First-principles data

Within r2SCAN, an O atom (bonded to 3 Ga and 1 Zn; 3.71 Å from the defect) at an O vacancy with one H 3.5 Å away (charge -1; as H on metal; the missing O was bonded to 2 Ga and 1 Zn; the metals nearest to the vacant site are Ga at 1.3 Å, Ga at 1.8 Å, Zn at 2.1 Å, Ga at 3.2 Å and Ga at 3.5 Å) in amorphous gallium-zinc oxide (2:1 Ga:Zn) (remark: not checked against measurements; a learned potential made the glass; metals trap two of the electrons; without the cell's charged background, about 0.2 eV higher per unit of positive charge; with the core hole its sign may differ) is found to have a ΔE_B(O 1s, initial state) with respect to the pristine-film O average of 0.25 eV and an initial-state O 1s core-level shift (CLS) from the same atom's binding energy in the pristine structure of -0.17 eV. An O atom (bonded to 3 Ga; 3.56 Å from the defect) at interstitial H (charge -1; as a hydroxyl; nearest metals Ga at 2.3 Å, Ga at 2.5 Å, Ga at 2.5 Å, Ga at 2.6 Å and Ga at 2.7 Å) in amorphous phase of In-Ga-Zn-O with 1:4:1 cation stoichiometry was studied in r2SCAN (remark: not checked against measurements; a learned potential made the glass; it may ionize in a larger cell; metals trap two of the electrons, and in HSE06 such forms are almost never as stable as charge +1; without the cell's charged background, about 0.2 eV higher per unit of positive charge; with the core hole its sign may differ), where its ΔE_B(O 1s, initial state) with respect to the pristine-film O average equals 0.08 eV and its initial-state O 1s core-level shift (CLS) from the same atom's binding energy in the pristine structure equals 0.11 eV. An O atom (bonded to 1 In and 2 Ga; 3.91 Å from the defect) at interstitial H (charge -1; as a hydroxyl; nearest metals In at 2.6 Å, Ga at 2.8 Å, In at 2.9 Å, Ga at 3.0 Å and In at 3.1 Å) in amorphous phase of In-Ga-Zn-O with 2:3:1 cation stoichiometry was studied in r2SCAN (remark: not checked against measurements; a learned potential made the glass; metals trap two of the electrons, and in HSE06 such forms are almost never as stable as charge +1; includes a lasting rearrangement of the glass; without the cell's charged background, about 0.2 eV higher per unit of positive charge; with the core hole its sign may differ), where its ΔE_B(O 1s, initial state) with respect to the pristine-film O average equals -0.10 eV and its initial-state O 1s core-level shift (CLS) from the same atom's binding energy in the pristine structure equals 0.17 eV. Within r2SCAN, an O atom (bonded to 1 In, 1 Ga and 1 Zn; 3.94 Å from the defect) at interstitial H (charge +1; as a hydroxyl; nearest metals Ga at 2.4 Å, Ga at 2.5 Å, Zn at 2.9 Å, In at 3.1 Å and Ga at 3.2 Å) in amorphous In-Ga-Zn oxide (In:Ga:Zn = 1:2:1) (remark: not checked against measurements; a learned potential made the glass; without the cell's charged background, about 0.2 eV higher per unit of positive charge; with the core hole its sign may differ) is found to have a ΔE_B(O 1s, initial state) with respect to the pristine-film O average of -0.38 eV and an initial-state O 1s core-level shift (CLS) from the same atom's binding energy in the pristine structure of 0.02 eV. Within r2SCAN, an O atom (bonded to 1 In, 1 Ga and 2 Zn; 3.07 Å from the defect) at an O vacancy holding one H (charge -1; as H on metal; the missing O was bonded to 1 Ga and 2 Zn; nearest metals Ga at 1.8 Å, Zn at 1.9 Å, Zn at 2.5 Å, Ga at 2.9 Å and Zn at 3.4 Å) in amorphous phase of In-Ga-Zn-O with 1:3:6 cation stoichiometry (remark: not checked against measurements; a learned potential made the glass; it may ionize in a larger cell; metals trap two of the electrons, and in HSE06 such forms are almost never as stable as charge +1; without the cell's charged background, about 0.2 eV higher per unit of positive charge; with the core hole its sign may differ) is found to have a ΔE_B(O 1s, initial state) with respect to the pristine-film O average of -0.01 eV and an initial-state O 1s core-level shift (CLS) from the same atom's binding energy in the pristine structure of -0.13 eV. Within r2SCAN, an O atom (bonded to 3 Ga; 3.52 Å from the defect) at an O vacancy holding one H (charge -1; as H on metal; the missing O was bonded to 2 Ga and 2 Zn; nearest metals Zn at 1.6 Å, Ga at 1.8 Å, Ga at 2.1 Å, Zn at 2.2 Å and Ga at 3.2 Å) in amorphous gallium-zinc oxide (5:1 Ga:Zn) (remark: not checked against measurements; a learned potential made the glass; metals trap two of the electrons; without the cell's charged background, about 0.2 eV higher per unit of positive charge; with the core hole its sign may differ) is found to have a ΔE_B(O 1s, initial state) with respect to the pristine-film O average of -0.04 eV and an initial-state O 1s core-level shift (CLS) from the same atom's binding energy in the pristine structure of 0.16 eV. Within r2SCAN, an O atom (bonded to 4 Zn; 3.16 Å from the defect) at an O vacancy holding one H (charge -1; as H on metal; the missing O was bonded to 2 In and 1 Zn; nearest metals Zn at 1.9 Å, In at 2.1 Å, In at 2.2 Å, Zn at 2.6 Å and Zn at 2.9 Å) in amorphous In-Zn oxide (In:Zn = 1:3) (remark: not checked against measurements; a learned potential made the glass; it may ionize in a larger cell; metals trap two of the electrons, and in HSE06 such forms are almost never as stable as charge +1; without the cell's charged background, about 0.2 eV higher per unit of positive charge; with the core hole its sign may differ) is found to have a ΔE_B(O 1s, initial state) with respect to the pristine-film O average of 0.30 eV and an initial-state O 1s core-level shift (CLS) from the same atom's binding energy in the pristine structure of 0.18 eV. An O atom (bonded to 2 In and 2 Zn; 3.55 Å from the defect) at an O vacancy holding two H (charge +2; as one H on metal and a hydroxyl; the missing O was bonded to 3 In and 1 Zn; nearest metals In at 2.1 Å, In at 2.1 Å, In at 2.6 Å, Zn at 2.9 Å and In at 3.2 Å) in amorphous indium-zinc oxide (2:1 In:Zn) was studied in r2SCAN (remark: not checked against measurements; a learned potential made the glass; without the cell's charged background, about 0.2 eV higher per unit of positive charge; with the core hole its sign may differ), where its ΔE_B(O 1s, initial state) with respect to the pristine-film O average equals -0.08 eV and its initial-state O 1s core-level shift (CLS) from the same atom's binding energy in the pristine structure equals 0.16 eV. Within r2SCAN, an O atom (bonded to 1 Ga and 2 Zn; 3.34 Å from the defect) at interstitial H (charge -1; as a hydroxyl; nearest metals In at 2.5 Å, Zn at 2.7 Å, Zn at 2.7 Å, In at 3.6 Å and Ga at 3.6 Å) in amorphous InGaZnO4 of low density (4.75 g/cm³) (remark: not checked against measurements; a learned potential made the glass; metals trap two of the electrons, and in HSE06 such forms are almost never as stable as charge +1; without the cell's charged background, about 0.2 eV higher per unit of positive charge; with the core hole its sign may differ) is found to have a ΔE_B(O 1s, initial state) with respect to the pristine-film O average of -0.27 eV and an initial-state O 1s core-level shift (CLS) from the same atom's binding energy in the pristine structure of -0.01 eV. An O atom (neighbours Zn at 1.83 Å (which has 4 O), Zn at 1.87 Å (4 O), In at 2.08 Å (5 O)) in amorphous In-Ga-Zn oxide (In:Ga:Zn = 2:1:3) (defect-free, quenched sample 7) was studied in r2SCAN (remark: not checked against measurements; a learned potential made the glass), where its ΔE_B(O 1s, initial state) with respect to the pristine-film O average equals -0.74 eV. Within r2SCAN, an O atom (bonded to 1 In and 2 Zn; 3.49 Å from the defect) at an O vacancy (charge +2; the missing O was bonded to 2 In and 2 Zn; nearest metals Zn at 2.2 Å, Zn at 2.7 Å, In at 2.8 Å, In at 3.0 Å and Zn at 3.1 Å) in amorphous indium-zinc oxide (1:2 In:Zn) (remark: not checked against measurements; a learned potential made the glass; without the cell's charged background, about 0.2 eV higher per unit of positive charge; with the core hole its sign may differ) is found to have a ΔE_B(O 1s, initial state) with respect to the pristine-film O average of -0.06 eV and an initial-state O 1s core-level shift (CLS) from the same atom's binding energy in the pristine structure of -0.05 eV. An O atom (bonded to 3 Ga; 3.17 Å from the defect) at an O vacancy (charge +2; the missing O was bonded to 3 Ga; nearest metals Ga at 1.9 Å, Ga at 2.2 Å, Ga at 2.6 Å, In at 2.8 Å and Ga at 3.1 Å) in amorphous indium-gallium oxide (1:2 In:Ga) was studied in r2SCAN (remark: not checked against measurements; a learned potential made the glass; includes a lasting rearrangement of the glass; without the cell's charged background, about 0.2 eV higher per unit of positive charge; with the core hole its sign may differ), where its ΔE_B(O 1s, initial state) with respect to the pristine-film O average equals 0.10 eV and its initial-state O 1s core-level shift (CLS) from the same atom's binding energy in the pristine structure equals -0.15 eV.